According to PET-OMat-S+D3(BJ) (machine-learned potential), Ba2ZrTiO6 [P4/mmm] (+4.5% uniaxial strain along [001], other dimensions held) has an elastic strain energy of 13.36 meV per atom and a stress along the uniaxial loading direction (positive for tension) of 5.439 GPa.

At the PET-MAD-S 1.6+D3(BJ) (machine-learned potential) level, orthorhombic BiCl2CuSe [Cmcm, orthorhombic] (biaxially strained by +0.8% in the (001) plane) shows an elastic strain energy of 0.447 meV per atom and a mean in-plane stress (negative in compression) of 0.398 GPa.